r2SCAN+rVV10 predicts that the reaction OH* + tBuCOOH → O2CtBu* + H2O (tBuCOOH = pivalic acid) on methylated a-SiO2 representing SiOCH, with surface densities of 2.8 nm⁻² for Si-CH3 and 1.4 nm⁻² for OH (1.45 nm² cell) (remark: one patch of a glass that a learned potential made; the slab may have a lower form) has a Bader charge of the reacting Si atom at the transition state of 3.35 e and a Bader charge of the reacting H atom at the transition state of 0.64 e.